We ran evGW0 on 2H-MoTe2 (space group P63/mmc) and found that its theoretical band gap is 1.09 eV. In experiments on it, the band gap is 1.0 eV (2H, indirect, bulk).

We ran r2SCAN meta-GGA on the (111) surface plane of fcc Co and found that its surface energy is 2.41 J/m². Experimentally, Co (Fm-3m) has a mean surface energy of 2.282 J/m² (high temperature, near melting point).